O4 Sn3 Zn1 (#25), Pmm2 ordered phase, 45% dissimilar pairs by LDA+U (remark: doubtful: it includes the strain energy of another functional's geometry) => energy relative to the Pmm2 order with 35% unlike pairs 0.013 meV/atom